DFT results

When BaPbTi2O6 in I4mm is calculated with revTPSS, the computed energy band gap is 1.9 eV.